First-principles data

crystal, space group, system, theory, result, lab value
BiOF, R3̄m, -, HSE06 hybrid DFT, calculated smallest direct gap 4.526 eV, BiOF (P4/nmm): band gap 3.4 eV
Cu2ZnSiS4, Pmn21, +3% uniaxial strain along [010], HSE06 hybrid DFT, calculated smallest direct gap 2.750 eV, "unstrained Cu2ZnSiS4 (wurtz-stannite, Pmn21): smallest direct gap 3.39 eV (single crystal, E perpendicular to c, extrapolated to 0 K, piezoreflectance)"
Ga₂ScAl₃N₄P₂, Cm, under biaxial strain of -1% in the (001) plane, HSE06 hybrid DFT, "calculated smallest direct gap 0.779 eV; energy relative to the unstrained cell 2.270 meV/atom; mean in-plane stress, positive in tension -2.411 GPa", -
Zn₂Sn₂As₃P, C2, -, GW (G₀W₀@HSE06), calculated smallest direct gap 1.069 eV, -
C₄H₁₂I₄N₂, P1̄, -, r2SCAN meta-GGA, calculated smallest direct gap 2.099 eV, -
C₁₁H₁₃ClN₂O, P1̄, -, optB88-vdW, calculated smallest direct gap 3.190 eV, -
Cd₆S₂SeTe₃, Cm, under biaxial strain of -1% in the (001) plane, WC, calculated smallest direct gap 0.233 eV, -
Al₂BAs₃, Imm2, -, DFT-LDA, calculated smallest direct gap 0.894 eV, -
HfTiZr₂Se₈, C2, -, HSE06+D3(BJ), calculated smallest direct gap 0.955 eV, -
BaSbAsO₆, P3̄1m, -, r2SCANh, calculated smallest direct gap 4.397 eV, -
AlWN₃, Pmc2₁, -, GGA-PBEsol, calculated smallest direct gap 1.624 eV, -
C₇H₁₀O₅, P1, -, B3LYP, calculated smallest direct gap 6.957 eV, -